DFT results

Within MS2, Li₂ScYS₄ (space group C2/m) (on the lattice of Li2ScBiS4) (remark: doubtful) is found to have an effective mass of electrons of 0.57 m₀. GeO2 (space group I-4m2) was studied in r2SCAN+D3(BJ), where its effective mass of electrons equals 0.52 m₀. Within GLLB-SC, BaSrHf₂O₆ (space group P4/mmm) (+2% biaxial strain in the (100) plane) is found to have an effective mass of electrons of 0.58 m₀. A two-dimensional structure of SnSSe was studied in DFT (r2SCAN), where its effective mass of electrons equals 0.34 m₀. ZrSnS2Se2 (space group P3m1) (-1% uniaxial strain along [1-100]) was studied in PBE+D3(BJ) (remark: doubtful), where its effective mass of electrons equals 0.42 m₀. GaAl₂N₃ (space group P6₃mc) (+5.4% shear strain between [1-100] and [0001]) was studied in DFT (PBE), where its effective mass of electrons equals 0.25 m₀. tetragonal BaTiO3 (space group P4mm) (+3% biaxial strain in the (100) plane) was studied in DFT (PBEsol), where its effective mass of electrons equals 0.65 m₀. Experiment gives BaTiO3 (P4mm) an electron mass of 6.5 m_e (n-type). Within DFT (PBEsol), TlSe-type KInS₂ (on the lattice of TlInS2) is found to have an effective mass of electrons of 0.28 m₀. Within GLLB-SC, cubic AlP is found to have an effective mass of electrons of 0.34 m₀. A sheet of Pt4SeS7 was studied in DFT (PBE), where its effective mass of electrons equals 0.88 m₀. PbGe₂Te₃ (space group P3̄m1) was studied in WC, where its effective mass of electrons equals 0.10 m₀. A sheet of W2SSe3 (+1.6% uniaxial strain in its plane, at right angles to a shortest lattice vector) was studied in DFT (r2SCAN), where its effective mass of electrons equals 0.31 m₀.